Computed values

Crystal, Symmetry, Case, Functional, Remark, CBM effective mass [m0], observed
dinitrogen monoxide, "Pnma, No. 62", at 4 gigapascals, r²SCAN+D3(BJ), doubtful, 1.90, -
C₂H₆Cl₅TaTe, "Cmc2₁, No. 36", at 4 gigapascals, DFT-LDA, doubtful, 1.68, -
indium gallium zinc oxide, "R3m, No. 160", applied [112̄0]–[11̄00] shear of +4.5%, DFT (r2SCAN), -, 0.22, unstrained InGaZnO4 (amorphous): electron mass = 0.34 m_e
C₄H₈N₂O₄, "C2/m, No. 12", -, OFR2, doubtful, 1.84, -